DFT-HSE06 gives HgIn₄Sb₄Te (R3m, no. 160) a computed band gap of 0.2 eV.